According to r²SCAN, Hf4N4Y [#87] (face: (0 0 1), rich: N) has an E_surf of the energetically preferred (001) termination in the N-rich limit of 1.64 J/m2 and a work function of the most stable (001) termination in the N-rich limit of 2.37 eV.